Calculated properties

Compound & System & Method & Remark & d(Hf–O) of the reacting pair at the TS [Å] & d(Hf–N) of the reacting pair at the TS [Å] & d(N–W) of the reacting pair at the TS [Å] \\
\hline
bare W(110) slab & reaction [CH2O]* + Hf(NEtMe)4 → NEtMe* + [CH2O]Hf(NEtMe)3* (Hf(NEtMe)4 = tetrakis(ethylmethylamido)hafnium) at a full inhibitor layer of trimethoxy(propyl)silane (bound by Si(nPr)(OMe)3 → SiC5H13O2* + CH2O* + ½ H2; 2.0 per nm²), lateral cell area: 1.48 nm² & r²SCAN+rVV10 & other bonds change too & 2.16 & 2.81 & 2.49 \\